Simulation summary

Calculations on Ba3In2O6 (space group I4/mmm) (under biaxial strain of -2.4% in the (001) plane, other dimensions fixed) with SCAN0 yield an optical absorption threshold at 10 per micron of 4.198 eV, a n at 589 nm of 1.927, an extinction coefficient κ (λ = 589 nm) of 0.000, a n at 193 nm of 2.216 and an extinction coefficient κ (λ = 193 nm) of 0.310.
Calculations on Rb4Te3Se (space group Pm) (at the lattice parameters of Cs4Te3Se) with DFT (r2SCAN) yield an optical absorption threshold at 10 per micron of 1.812 eV, a reflectance R at λ = 589 nm of 18.97 %, a n at 589 nm of 2.120, an extinction coefficient κ (λ = 589 nm) of 0.855, a n at 193 nm of 1.376 and an extinction coefficient κ (λ = 193 nm) of 1.373.
With hybrid DFT (HSE06), we obtain for Al2Se3 (aluminum selenide) (space group Pna21) an optical absorption threshold at 10 per micron of 3.045 eV, a reflectance R at λ = 589 nm of 24.79 %, a n at 589 nm of 2.982, an extinction coefficient κ (λ = 589 nm) of 0.053, a n at 193 nm of 2.574 and an extinction coefficient κ (λ = 193 nm) of 2.148.
In the lab, unstrained CuGaSe2 (I-42d) shows a refractive index of 2.74 (single crystal, at 2480 nm). Calculations on chalcopyrite copper gallium diselenide ((110) biaxial strain, ε = -0.8%) with hybrid DFT (HSE06) yield an optical absorption threshold at 10 per micron of 2.782 eV, a reflectance R at λ = 589 nm of 23.52 %, a n at 589 nm of 2.871, an extinction coefficient κ (λ = 589 nm) of 0.177, a n at 193 nm of 2.514 and an extinction coefficient κ (λ = 193 nm) of 1.750.
With DFT (r2SCAN), we obtain for CaSiF6 (space group R-3) (+2% uniaxial strain along [0001]) (remark: doubtful: it relaxed to a cell whose proportions differ from the given one's by over 8%) an optical absorption threshold at 10 per micron of 9.873 eV, a reflectance R at λ = 589 nm of 2.483 %, a n at 589 nm of 1.374, an extinction coefficient κ (λ = 589 nm) of 0.000, a n at 193 nm of 1.435 and an extinction coefficient κ (λ = 193 nm) of 0.000.
Calculations on Ga4Al4P5As3 (space group Pmm2) with hybrid DFT (HSE06) yield an optical absorption threshold at 10 per micron of 3.366 eV, a reflectance R at λ = 589 nm of 26.94 %, a n at 589 nm of 3.158, an extinction coefficient κ (λ = 589 nm) of 0.001, a n at 193 nm of 2.065 and an extinction coefficient κ (λ = 193 nm) of 2.939.
With mBJ, we obtain for CsICl6 (space group R-3) ((0001) biaxial strain, ε = -4.5%) an optical absorption threshold at 10 per micron of 2.951 eV, a reflectance R at λ = 589 nm of 15.45 %, a n at 589 nm of 2.295, an extinction coefficient κ (λ = 589 nm) of 0.000, a n at 193 nm of 0.069 and an extinction coefficient κ (λ = 193 nm) of 0.000.
Calculations on VNO5 (space group P4/nmm) with rev-vdW-DF2 yield an optical absorption threshold at 10 per micron of 1.755 eV, a reflectance R at λ = 589 nm of 23.23 %, a n at 589 nm of 2.744, an extinction coefficient κ (λ = 589 nm) of 0.529, a n at 193 nm of 1.306 and an extinction coefficient κ (λ = 193 nm) of 1.206.
With hybrid DFT (HSE06), we obtain for Ca2CdZnSe4 (space group Pmm2) an optical absorption threshold at 10 per micron of 3.706 eV, a reflectance R at λ = 589 nm of 16.07 %, a n at 589 nm of 2.338, an extinction coefficient κ (λ = 589 nm) of 0.000, a n at 193 nm of 1.776 and an extinction coefficient κ (λ = 193 nm) of 1.583.
With DFT (r2SCAN), we obtain for NaLi2MoO4 (space group I-42m) an optical absorption threshold at 10 per micron of 4.713 eV, a reflectance R at λ = 589 nm of 13.20 %, a n at 589 nm of 2.100, an extinction coefficient κ (λ = 589 nm) of 0.261, a n at 193 nm of 2.647 and an extinction coefficient κ (λ = 193 nm) of 0.847.
Calculations on Na2HCl (space group P4/mmm) with DFT (r2SCAN) yield an optical absorption threshold at 10 per micron of 4.917 eV, a reflectance R at λ = 589 nm of 6.268 %, a n at 589 nm of 1.668, an extinction coefficient κ (λ = 589 nm) of 0.000, a n at 193 nm of 1.622 and an extinction coefficient κ (λ = 193 nm) of 0.898.
With DFT-PBEsol, we obtain for Na2CdSiSe4 (space group I-42m) an optical absorption threshold at 10 per micron of 2.706 eV, a reflectance R at λ = 589 nm of 21.99 %, a n at 589 nm of 2.757, an extinction coefficient κ (λ = 589 nm) of 0.147, a n at 193 nm of 2.168 and an extinction coefficient κ (λ = 193 nm) of 1.634.
Calculations on SnZnSi2O6 (space group R3) with hybrid DFT (HSE06) yield an optical absorption threshold at 10 per micron of 4.081 eV, a reflectance R at λ = 589 nm of 9.658 %, a n at 589 nm of 1.902, an extinction coefficient κ (λ = 589 nm) of 0.000, a n at 193 nm of 1.899 and an extinction coefficient κ (λ = 193 nm) of 0.838.
With M05, we obtain for InSbSeTe2 (space group R3m) an optical absorption threshold at 10 per micron of 2.038 eV, a reflectance R at λ = 589 nm of 45.83 %, a n at 589 nm of 5.130, an extinction coefficient κ (λ = 589 nm) of 0.551, a n at 193 nm of 1.021 and an extinction coefficient κ (λ = 193 nm) of 1.996.
Calculations on CsKI2O6 (space group Pm) with DD-RSH-CAM yield an optical absorption threshold at 10 per micron of 6.252 eV, a reflectance R at λ = 589 nm of 7.648 %, a n at 589 nm of 1.764, an extinction coefficient κ (λ = 589 nm) of 0.000, a n at 193 nm of 2.313 and an extinction coefficient κ (λ = 193 nm) of 0.226.
With hybrid DFT (HSE06), we obtain for CdZn3O4 (space group R-3m) ((0001) biaxial strain, ε = -1%) an optical absorption threshold at 10 per micron of 3.696 eV, a reflectance R at λ = 589 nm of 13.62 %, a n at 589 nm of 2.170, an extinction coefficient κ (λ = 589 nm) of 0.001, a n at 193 nm of 2.157 and an extinction coefficient κ (λ = 193 nm) of 0.694.